DFT results

one Sc atom on free-standing pristine monolayer 1H-MoTe2, where it lands by r2SCAN+rVV10 → Bader charge of Sc 1.03 e, Hirshfeld moment of Sc 1.41 μB, net spin moment 3 μB, shortest Sc-Te distance 2.83 Å